Calculated properties

At the DFT (LDA) level, a (0001)-oriented BaPb3 surface (space group R-3m) (film thickness 22.6 Å) shows a density of states within about 0.2 eV of the Fermi level of 0.514 states/eV per atom. According to hybrid DFT (HSE06), S_Sb in AuSnSb (space group P2_13) (on 1 of 8 sublattice sites) has a density of states within about 0.4 eV of the Fermi level of 0.307 states/eV per atom. At the DFT-PBEsol level, a (11-20)-oriented SrRuOsO6 surface (space group P312) (film thickness 7.9 Å) shows a surface energy of 1.08 J/m2. At the DFT (r2SCAN) level, neutral Va_Zn (4-fold site) in La2AgZn3Ga4 (space group P-4m2) (30-atom simulation cell) shows a mean outward shift of the defect site's first shell of neighbours of -0.033 Å and a largest shift of a host atom of 0.087 Å.